Calculated properties

Q: What does DFT-r2SCAN give for an O atom (bonded to 1 In, 1 Ga and 1 Zn; 3.63 Å from the defect) at interstitial H (charge -1; as a hydroxyl; nearest metals Ga at 2.5 Å, Zn at 2.5 Å, In at 2.7 Å, Zn at 3.0 Å and In at 3.1 Å) in amorphous InGaZnO4 of low density (5.24 g/cm³) (remark: such values missed their lab check; a learned potential made the glass; it may ionize in a larger cell; metals trap two of the electrons, and in HSE06 such forms are almost never as stable as charge +1; includes a lasting rearrangement of the glass)?
A: The quadrupole coupling C_Q of ¹⁷O is 4.61 MHz and the field-gradient asymmetry η is 0.77.

Task: estimate the HSE06 on r²SCAN geometries result for an O atom (bonded to 1 In and 2 Ga at 1.83 to 2.17 Å) in amorphous multicomponent oxide with In, Ga and Zn cations in a mole ratio of 2:2:1 (sample 8, generated by quenching, no defect introduced) (remark: such values missed their lab check; a learned potential made the glass).
Answer: quadrupole coupling C_Q of ¹⁷O 5.48 MHz

Task: estimate the DFT-r2SCAN result for an O atom (bonded to 2 In and 1 Ga; 2.85 Å from the defect) at an O vacancy (charge +2; the missing O was bonded to 2 In and 1 Ga; nearest metals In at 2.1 Å, In at 2.7 Å, Ga at 3.0 Å, Ga at 3.1 Å and Ga at 3.2 Å) in amorphous In-Ga-O with In:Ga = 1:1 (remark: such values missed their lab check; a learned potential made the glass; includes a lasting rearrangement of the glass).
Answer: quadrupole coupling C_Q of ¹⁷O 5.87 MHz and field-gradient asymmetry η 0.30

Q: What does HSE06 on r²SCAN geometries give for an O atom (bonded to 1 In and 2 Ga; 3.13 Å from the defect) at an O vacancy (charge +2; the missing O was bonded to 2 In and 1 Ga; nearest metals In at 2.5 Å, In at 2.6 Å, Ga at 2.9 Å, Ga at 3.1 Å and In at 3.5 Å) in amorphous In-Ga-O with In:Ga = 3:1 (remark: such values missed their lab check; a learned potential made the glass)?
A: The quadrupole coupling C_Q of ¹⁷O is 5.31 MHz.

Q: What does DFT-r2SCAN give for an O atom (bonded to 2 In and 1 Zn at 1.93 to 2.22 Å) in amorphous multicomponent oxide with In, Ga and Zn cations in a mole ratio of 1:2:1 (sample 4, generated by quenching, no defect introduced) (remark: such values missed their lab check; a learned potential made the glass)?
A: The quadrupole coupling C_Q of ¹⁷O is 2.76 MHz and the field-gradient asymmetry η is 0.74.

Q: What does DFT-r2SCAN give for an O atom (bonded to 2 In, 1 Ga and 1 Zn; 3.46 Å from the defect) at an O vacancy (charge +2; the missing O was bonded to 3 In; nearest metals In at 2.3 Å, In at 2.4 Å, In at 2.7 Å, Ga at 3.0 Å and Zn at 3.1 Å) in amorphous multicomponent oxide with In, Ga and Zn cations in a mole ratio of 4:2:3 (remark: such values missed their lab check; a learned potential made the glass; includes a lasting rearrangement of the glass)?
A: The quadrupole coupling C_Q of ¹⁷O is -2.99 MHz and the field-gradient asymmetry η is 0.19.

Q: What does DFT-r2SCAN give for an O atom (bonded to 2 In and 1 Ga; 3.77 Å from the defect) at interstitial H (charge +1; as a hydroxyl; nearest metals Zn at 2.4 Å, Zn at 2.4 Å, In at 2.7 Å, In at 2.8 Å and In at 2.8 Å) in amorphous multicomponent oxide with In, Ga and Zn cations in a mole ratio of 2:1:3 (remark: such values missed their lab check; a learned potential made the glass)?
A: The quadrupole coupling C_Q of ¹⁷O is 4.91 MHz and the field-gradient asymmetry η is 0.42.

Task: estimate the LAK on r²SCAN geometries result for an O atom (neighbours Ga at 1.86 Å (which has 4 O), Zn at 2.03 Å (3 O), In at 2.15 Å (6 O), Zn at 2.45 Å (5 O); 3.5 Å from the defect) at an O vacancy holding one H (charge -1; as H on metal; the missing O was bonded to 2 In and 2 Zn; nearest metals Zn at 1.8 Å, In at 2.0 Å, Zn at 2.3 Å, In at 2.7 Å and In at 3.7 Å) in amorphous In-Ga-Zn oxide (In:Ga:Zn = 5:1:6) (remark: such values missed their lab check; a learned potential made the glass; it may ionize in a larger cell; metals trap two of the electrons, and in HSE06 such forms are almost never as stable as charge +1).
Answer: quadrupole coupling C_Q of ¹⁷O 4.01 MHz and field-gradient asymmetry η 0.75

Task: estimate the LAK on r²SCAN geometries result for an O atom (bonded to 1 In and 3 Zn; 3.09 Å from the defect) at an O vacancy holding one H (charge +1; as H on metal; the missing O was bonded to 4 Zn; nearest metals Zn at 1.8 Å, Zn at 1.8 Å, Zn at 2.4 Å, Zn at 2.9 Å and Zn at 3.1 Å) in amorphous In-Zn-O with In:Zn = 1:5 (remark: such values missed their lab check; a learned potential made the glass).
Answer: quadrupole coupling C_Q of ¹⁷O -2.44 MHz

Task: estimate the HSE06 on r²SCAN geometries result for an O atom (bonded to 2 In, 1 Ga and 1 Zn; 2.52 Å from the defect) at interstitial H (charge -1; as a hydroxyl; nearest metals Zn at 2.3 Å, Ga at 2.4 Å, In at 2.6 Å, In at 2.6 Å and In at 2.9 Å) in amorphous multicomponent oxide with In, Ga and Zn cations in a mole ratio of 10:1:1 (remark: such values missed their lab check; a learned potential made the glass; it may ionize in a larger cell; metals trap two of the electrons, and in HSE06 such forms are almost never as stable as charge +1; includes a lasting rearrangement of the glass).
Answer: quadrupole coupling C_Q of ¹⁷O 3.70 MHz

Q: What does LAK on r²SCAN geometries give for an O atom (bonded to 3 In; 3.66 Å from the defect) at interstitial H (charge -1; as H on metal; nearest metals In at 1.8 Å, In at 2.2 Å, Ga at 2.6 Å, In at 2.8 Å and In at 3.4 Å) in amorphous multicomponent oxide with In, Ga and Zn cations in a mole ratio of 3:1:1 (remark: such values missed their lab check; a learned potential made the glass; usually not the lowest form at this charge; includes a lasting rearrangement of the glass)?
A: The quadrupole coupling C_Q of ¹⁷O is 4.21 MHz.

Q: What does DFT-r2SCAN give for an O atom (bonded to 3 In and 1 Zn; 2.37 Å from the defect) at an O vacancy holding one H (charge -1; as H on metal; the missing O was bonded to 3 In and 1 Zn; nearest metals In at 1.7 Å, In at 2.3 Å, In at 2.5 Å, In at 2.5 Å and Zn at 3.5 Å) in amorphous In-Zn-O with In:Zn = 1:1 (remark: such values missed their lab check; a learned potential made the glass; it may ionize in a larger cell; metals trap two of the electrons, and in HSE06 such forms are almost never as stable as charge +1)?
A: The quadrupole coupling C_Q of ¹⁷O is -2.63 MHz and the field-gradient asymmetry η is 0.75.

Task: estimate the LAK on r²SCAN geometries result for an O atom (bonded to 3 In and 1 Zn; 2.14 Å from the defect) at an O vacancy (charge +2; the missing O was bonded to 3 In and 1 Zn; nearest metals In at 2.1 Å, In at 2.2 Å, Zn at 2.4 Å, In at 2.8 Å and Zn at 3.5 Å) in amorphous multicomponent oxide with In, Ga and Zn cations in a mole ratio of 1:1:2 (remark: such values missed their lab check; a learned potential made the glass; includes a lasting rearrangement of the glass).
Answer: quadrupole coupling C_Q of ¹⁷O 1.26 MHz

Task: estimate the LAK on r²SCAN geometries result for an O atom (bonded to 1 Ga and 2 Zn; 3.06 Å from the defect) at an O vacancy holding one H (charge -1; as H on metal; the missing O was bonded to 4 Zn; nearest metals Zn at 1.5 Å, Zn at 1.7 Å, In at 2.1 Å, Zn at 2.7 Å and Zn at 3.3 Å) in amorphous multicomponent oxide with In, Ga and Zn cations in a mole ratio of 1:1:4 (remark: such values missed their lab check; a learned potential made the glass; it may ionize in a larger cell; metals trap two of the electrons, and in HSE06 such forms are almost never as stable as charge +1).
Answer: quadrupole coupling C_Q of ¹⁷O 4.72 MHz

Q: What does HSE06 on r²SCAN geometries give for an O atom (bonded to 4 In; 3.32 Å from the defect) at interstitial H (charge +1; as a hydroxyl; nearest metals Ga at 2.4 Å, In at 2.6 Å, In at 2.6 Å, In at 2.9 Å and Ga at 3.2 Å) in amorphous multicomponent oxide with In, Ga and Zn cations in a mole ratio of 4:1:1 (remark: such values missed their lab check; a learned potential made the glass)?
A: The quadrupole coupling C_Q of ¹⁷O is -2.47 MHz.

Task: estimate the DFT-r2SCAN result for an O atom (bonded to 3 Ga at 1.83 to 1.97 Å) in amorphous Ga-Zn-O with Ga:Zn = 5:1 (sample 1, generated by quenching, no defect introduced) (remark: such values missed their lab check; a learned potential made the glass).
Answer: quadrupole coupling C_Q of ¹⁷O 3.40 MHz and field-gradient asymmetry η 0.41